Simulation summary

crystal; symmetry; case; method; result
D03 Fe3Ge; -; Ga incorporated on the Ge sublattice, 1 out of 8; PBEsol+DMFT; "largest lasting moment of a d shell in the paramagnet 2.395 μB; largest instantaneous moment of a d shell 2.643 μB"
Be4HfZr; C2/m; -; PET-OMAD-S (machine-learned potential); energy of mixing from Be2Hf and Be2Zr in the P6/mmm structure 0.898 meV/atom